Computed values

Task: estimate the HSE06 on r²SCAN geometries result for an O atom (neighbours Zn at 1.90 Å (which has 4 O), In at 2.03 Å (4 O), In at 2.05 Å (5 O); 2.44 Å from the defect) at an O vacancy (charge +1; the missing O was bonded to 3 In; nearest metals In at 2.2 Å, In at 2.3 Å, In at 3.0 Å, Zn at 3.2 Å and In at 3.7 Å) in a-InGaZnO₄ at a low density of 4.75 g/cm³ (remark: not checked against measurements; a learned potential made the glass; this form is never the stable one in HSE06).
Answer: isotropic hyperfine interaction constant of the ¹⁷O nucleus -82.2 MHz, principal ¹⁷O HFCC (smallest in magnitude) -73.6 MHz, principal ¹⁷O hyperfine coupling constant of intermediate magnitude -74.7 MHz and ¹⁷O hyperfine coupling Azz (largest-magnitude principal value) -98.4 MHz